Computed values

compound  case  theory  remark  segregation energy from its most stable site in bulk Cu (negative if bound) [eV]
Cl diffusion along the coincidence interface of Cu(111) with Ta-terminated trigonal Ta2N(0001)  13:9 surface unit cells, twist angle 13.9°, in-plane strain in Ta2N of -1.2% and -1.2%  DFT-r2SCAN  this method missed its lab check; an idealized interface  -0.93